Computed values

Fe3AlH (Pm-3m), -2.4% uniaxial strain along [110] / GGA-PBEsol / crystallographic density D_x: 6.817 g/cm^3 / mean nearest-neighbour distance: 1.948 Å / shortest Al–neighbor distance in the first coordination shell: 2.508 Å / longest Al bond length in the first coordination shell: 2.576 Å / average lateral strain: 0.811 %
La2 Ni1 O4 (Fmmm), +2.4% (110) biaxial strain, out-of-plane dimension fixed / PET-OMat-S (machine-learned potential) / energy relative to the unstrained structure: 15.64 meV atom⁻¹ / mean in-plane normal stress in the tension-positive convention: 7.186 GPa